Simulation summary

According to r²SCAN, a neutral Cd vacancy in trigonal ordered SrCd<sub>0.5</sub>Zn<sub>0.5</sub>OSe (#156) (cadmium chemical potential at its upper limit) has a total magnetic moment change ΔM of 0.0 μ_B.
At the r2SCAN+U level, a neutral Co vacancy in spherocobaltite (cobalt carbonate) (cobalt chemical potential at its upper limit) shows a total magnetic moment change ΔM of 5 μ_B.